First-principles data

Compound, Space group, Method, Result
La6Au2PN, P21/c, r2SCAN+rVV10, shortest La–N distance 2.55 Å; shortest La–P distance 2.89 Å; shortest La–Au distance 3.07 Å
LaCo9Ge4, "I4/mcm, No. 140", DFT (r2SCAN), lanthanum site moment -0.06 μB